Calculations on the Be_Ga-V_O associate in monoclinic Ga₂O₃ (charge +1, on the O site with 3 Ga at 1.84 to 1.94 Å and the Ga site with 4 O at 1.84 to 1.87 Å, atom: Be with 3 O at 1.56 to 1.58 Å, part of the defect) with r2SCAN ΔSCF (remark: such values missed their lab check, which had only other elements; functionals differ on Be's initial-state shifts) yield an initial-state contribution to the Be 1s core-level shift relative to substitutional Be on the Ga site in charge state -1 of 0.62 eV and a final-state relaxation contribution to the Be 1s BE shift (reference: Be on the Ga sublattice at charge -1) of 0.19 eV.